C14H14ClN (space group P-1) was studied in r2SCAN+rVV10, where its 2p-projected electron count per C site in the occupied bands equals 2.8, its VBM-referenced center of mass of the occupied C 2p partial DOS equals -4.50 eV, its 1s-projected electron count per H site in the occupied bands equals 0.7, its VBM-referenced center of mass of the occupied H 1s partial DOS equals -4.79 eV, its 2p-projected electron count per N site in the occupied bands equals 3.6 and its VBM-referenced center of mass of the occupied N 2p partial DOS equals -3.02 eV.
Within r2SCAN, ZrMg₃Sc₂ (space group P4/mmm) is found to have an Im ε_inter at ħω = 3 eV of 8.1 and an Im ε_inter at ħω = 5 eV of 5.7.